Formula  Space group  System  Functional  Remark  Result
ZB gallium monoarsenide  -  nearest-neighbor N_As–V_As pair, total magnetic moment 1 μB for q = 0 and 0 μB for q = -1, metastable configuration at q = 0  HISS  one charge is never the lowest (negative U); this method missed its lab check  transition level above valence band (0/-1) 1.02 eV; transition level below conduction band (0/-1) 0.71 eV
Ti_Mo in freestanding 1L MoS2 (2H phase, biaxial strain ε = −2%)  -  -  r2SCAN+rVV10+SOC  such values missed their lab check  transition level above valence band (-1/-2) 1.59 eV; transition level below conduction band (-1/-2) 0.34 eV; transition level relative to the vacuum level (-1/-2) -4.44 eV
zirconium(IV) silicate  I41/amd  W_Zr  r2SCAN with HSE06 band edges  spin-orbit coupling matters here, and is left out; less sure for a partly filled d or f shell; the host's gap may be too narrow  transition level above valence band (+2/+1) 2.68 eV; transition level below conduction band (+2/+1) 3.77 eV; transition level above valence band (+1/0) 3.99 eV; transition level below conduction band (+1/0) 2.46 eV
cubic yttrium(III) oxide  -  nearest-neighbor Ge_Y–V_O pair, lowest-energy configuration for each charge state  hybrid DFT (HSE06)  not checked against measurements  transition level above valence band (+1/-1) 4.34 eV; pressure coefficient of the transition level's height above the valence band (+1/-1) 27 meV/GPa; pressure coefficient of the transition level's depth below the conduction band (+1/-1) 2 meV/GPa
neighbouring pair of N_Te substitutions in the same Te sublayer of a free-standing 2H-MoTe2 monolayer  -  -  r2SCAN+rVV10  such values missed their lab check  transition level above valence band (+1/0) -0.16 eV; transition level below conduction band (+1/0) 1.33 eV; transition level relative to the vacuum level (+1/0) -5.23 eV; transition level above valence band (0/-1) 0.78 eV; transition level below conduction band (0/-1) 0.40 eV; transition level relative to the vacuum level (0/-1) -4.30 eV
ordered Mg0.5Zn0.5Se  P-4m2  As_i, ordered phase of the alloy  G0W0@r2SCAN + r2SCAN+rVV10 relaxation energies  a lower state may be missing; the guest may have taken a host atom's site; a charge may not be stable; the host's gap may be too narrow; not converged with the cell's size; not checked against measurements  transition level above valence band (+2/+1) 0.74 eV
corundum (aluminium oxide)  -  nearest-neighbor Mg_Al–Si_Al pair, lowest-energy configuration for each charge state  HSEsol  the pair may not be bound; its two charges lie on unlike sites or axes; not checked against measurements  transition level above valence band (0/-2) 7.54 eV; pressure coefficient of the transition level's height above the valence band (0/-2) 39 meV/GPa; pressure coefficient of the transition level's depth below the conduction band (0/-2) 10 meV/GPa
2H-aluminium nitride  -  nearest-neighbor Ca_Al–V_N pair, M_tot = 0 μ_B at q = +2, M_tot = 1 μ_B at q = +1  DFT (r2SCAN)  this method missed its lab check  transition level above valence band (+2/+1) 0.82 eV; transition level below conduction band (+2/+1) 4.09 eV
Zn_ad on free-standing ML 2H-WS2  -  -  hybrid DFT (HSE06)  a charge is only barely stable; such values missed their lab check  transition level above valence band (+1/0) 0.03 eV; transition level below conduction band (+1/0) 2.34 eV; transition level relative to the vacuum level (+1/0) -6.09 eV
4H-carborundum  P63mc  nearest-neighbor Ga_Si–O_C pair, lowest-energy configuration for each charge state  hybrid DFT (HSE06)  its two charges lie on unlike sites or axes; not checked against measurements  transition level above valence band (+1/0) 2.70 eV; pressure coefficient of the transition level's height above the valence band (+1/0) 17 meV/GPa; pressure coefficient of the transition level's depth below the conduction band (+1/0) -14 meV/GPa
added Ge atom in a-La2O3  -  lowest-energy site per supercell, averaged over supercells  DD-PBE0 on r2SCAN geometries  not checked against measurements; a learned potential made the glass; this method may prefer other sites  transition level above valence band (+4/+2) 2.67 eV
carbon  Fd-3m  nearest-neighbor O_C–V_C pair, lowest-energy configuration for each charge state  hybrid DFT (HSE06)  the spin is unsure  transition level above valence band (0/-1) 3.01 eV; pressure coefficient of the transition level's height above the valence band (0/-1) 11 meV/GPa; pressure coefficient of the transition level's depth below the conduction band (0/-1) -6 meV/GPa
monoclinic hafnium dioxide  -  nearest-neighbor F_O–Sc_Hf pair, lowest-energy configuration for each charge state  DD-r2SCAN  not checked against measurements  transition level above valence band (0/-1) 6.23 eV; pressure coefficient of the transition level's height above the valence band (0/-1) 24 meV/GPa; pressure coefficient of the transition level's depth below the conduction band (0/-1) -16 meV/GPa
Nb_ad on free-standing ML 2H-WSe2  -  -  hybrid DFT (HSE06)  the same atoms are lower as another defect; such values missed their lab check  transition level above valence band (+2/+1) -0.20 eV; transition level below conduction band (+2/+1) 2.28 eV; transition level relative to the vacuum level (+2/+1) -5.68 eV; transition level above valence band (+1/0) 0.98 eV; transition level below conduction band (+1/0) 1.10 eV; transition level relative to the vacuum level (+1/0) -4.50 eV
α-quartz SiO2  P3221  Ag on Si's site, net spin 1 μB at charge 0 and 0 μB at charge -1  DD-r2SCAN  -  transition level above valence band (0/-1) 4.01 eV; transition level below conduction band (0/-1) 6.57 eV
ordered Ga0.25Al0.75P  P-43m  N_i, ordered phase of the alloy  hybrid DFT (HSE06)  a lower state may be missing; this method missed its lab check  transition level above valence band (+1/0) 0.37 eV; transition level below conduction band (+1/0) 1.93 eV; transition level above valence band (0/-1) 1.49 eV; transition level below conduction band (0/-1) 0.82 eV
rhombohedral YOF  R-3m  Br on F's site  DD-RSH-CAM  a charge may not be stable; the carriers may be the host's own; the host's gap may be too wide  transition level above valence band (+2/+1) 2.09 eV; transition level below conduction band (+2/+1) 6.43 eV
HfSiO4  I41/amd  interstitial Pt  r2SCAN with HSE06 band edges  a lower state may be missing; spin-orbit coupling matters here, and is left out; less sure for a partly filled d or f shell; a charge may not be stable; the host's gap may be too narrow  transition level above valence band (+2/+1) 2.85 eV; transition level below conduction band (+2/+1) 4.40 eV; transition level above valence band (+1/0) 2.95 eV; transition level below conduction band (+1/0) 4.30 eV
magnesium aluminium oxide spinel  -  Sc_Mg  DD-RSH-CAM  less sure for a partly filled d or f shell; the host's gap may be too wide; this method missed its lab check  transition level above valence band (+1/0) 8.19 eV; transition level below conduction band (+1/0) 1.04 eV
ordered Hf0.5Zr0.5O2  P21  Re_Zr, ordered phase of the alloy  hybrid DFT (HSE06)  spin-orbit coupling matters here, and is left out; less sure for a partly filled d or f shell; a charge may not be stable; the host's gap may be too narrow  transition level above valence band (-1/-2) 4.87 eV; transition level below conduction band (-1/-2) 0.86 eV; transition level above valence band (-2/-3) 4.89 eV; transition level below conduction band (-2/-3) 0.85 eV; transition level above valence band (-3/-4) 4.96 eV; transition level below conduction band (-3/-4) 0.78 eV
dysprosium(III) oxide  Ia-3  Fe_i  r2SCAN with HSE06 band edges  a lower state may be missing; less sure for a partly filled d or f shell; an unsure finite-size correction; the carriers may be the host's own; a charge may not be stable; the host's gap may be too narrow  transition level above valence band (+4/+3) 0.41 eV; transition level below conduction band (+4/+3) 5.04 eV
rutile titanium(IV) oxide  -  Cl_i  r2SCAN with HSE06 band edges  a lower state may be missing; a charge may not be stable; the host's gap is unsure; the guest may have taken a host atom's site  transition level above valence band (+3/+1) 1.46 eV; transition level below conduction band (+3/+1) 1.92 eV
germanium-I  -  nearest-neighbor As_Ge–V_Ge pair, M_tot = 1 μ_B at q = -2, M_tot = 0 μ_B at q = -3  HISS  this method missed its lab check  transition level above valence band (-2/-3) 0.80 eV; transition level below conduction band (-2/-3) 0.26 eV
added Ni atom in a-ZrSiO4  -  lowest-energy site per supercell, averaged over supercells  DFT (r2SCAN)  not checked against measurements; a learned potential made the glass  transition level above valence band (+2/+1) 2.54 eV; transition level above valence band (+1/0) 3.14 eV
diamond cubic elemental silicon  -  nearest-neighbor Au_Si–Te_Si pair, lowest-energy configuration for each charge state  hybrid DFT (HSE06)  -  transition level above valence band (0/-1) 0.93 eV; pressure coefficient of the transition level's height above the valence band (0/-1) -2 meV/GPa; pressure coefficient of the transition level's depth below the conduction band (0/-1) -16 meV/GPa
alpha-beryllium monoxide  -  Fe_Be  r2SCAN with HSE06 band edges  less sure for a partly filled d or f shell; the host's gap may be too narrow; this method missed its lab check  transition level above valence band (+1/0) 3.79 eV; transition level below conduction band (+1/0) 5.77 eV; transition level above valence band (0/-1) 6.59 eV; transition level below conduction band (0/-1) 2.98 eV; transition level above valence band (-1/-2) 8.71 eV; transition level below conduction band (-1/-2) 0.86 eV
Se site substituted by NO in free-standing 2D 1T-PtSe2  -  -  rev-vdW-DF2  such values missed their lab check  transition level above valence band (+1/0) -0.02 eV; transition level below conduction band (+1/0) 1.32 eV; transition level relative to the vacuum level (+1/0) -5.88 eV
α-quartz germanium oxide  P3121  Pt_i  hybrid DFT (HSE06)  a lower state may be missing; spin-orbit coupling matters here, and is left out; less sure for a partly filled d or f shell; the host's gap may be too narrow; this method missed its lab check  transition level above valence band (+3/+2) 0.80 eV; transition level below conduction band (+3/+2) 4.79 eV; transition level above valence band (+2/+1) 2.87 eV; transition level below conduction band (+2/+1) 2.72 eV; transition level above valence band (+1/0) 3.28 eV; transition level below conduction band (+1/0) 2.30 eV
hexagonal lanthanum(III) oxide  -  nearest-neighbor Hf_La–N_O pair, lowest-energy configuration for each charge state  hybrid DFT (HSE06)  its two charges lie on unlike sites or axes; not checked against measurements  transition level above valence band (0/-1) 4.93 eV; pressure coefficient of the transition level's height above the valence band (0/-1) 5 meV/GPa; pressure coefficient of the transition level's depth below the conduction band (0/-1) 0 meV/GPa
ferroelectric lithium metatantalate  -  Ba_Ta  r2SCAN with HSE06 band edges  the host's gap is unsure; the carriers probably lie mostly on the host's atoms  transition level above valence band (+3/+1) 1.52 eV; transition level below conduction band (+3/+1) 3.92 eV; transition level above valence band (+1/-1) 1.57 eV; transition level below conduction band (+1/-1) 3.87 eV; transition level above valence band (-1/-3) 2.12 eV; transition level below conduction band (-1/-3) 3.32 eV
silicon carbodiimide nitride  Aea2  Ru_C  r2SCAN with HSE06 band edges  less sure for a partly filled d or f shell; an unsure finite-size correction; the carriers may be the host's own; a charge may not be stable; the host's gap may be too narrow  transition level above valence band (-2/-3) 5.09 eV; transition level below conduction band (-2/-3) 0.68 eV; transition level above valence band (-3/-4) 5.47 eV; transition level below conduction band (-3/-4) 0.31 eV
F_S in free-standing puckered monolayer GeS  -  -  rev-vdW-DF2  such values missed their lab check  transition level above valence band (+1/0) 0.94 eV; transition level below conduction band (+1/0) 0.71 eV; transition level relative to the vacuum level (+1/0) -4.21 eV